Calculated properties

Lanthanum incorporated on the vanadium sublattice in scheelite-type lutetium vanadate in I4_1/a (25% La) was studied in r2SCAN+D3(BJ)-ATM, where its net magnetic moment of the simulation cell (spin only) equals 2 μ_B and its highest spin magnetic moment among all atomic sites equals 0.673 μ_B. Within DFT-LDA, a neutral cesium interstitial in CsF2 in I4/mmm (30-atom cell) (remark: doubtful: the run may have ended in a false, metastable or unconverged electronic or spin state) is found to have a net magnetic moment of the simulation cell (spin only) of 0.000 μ_B and a highest spin magnetic moment among all atomic sites of 0.000 μ_B.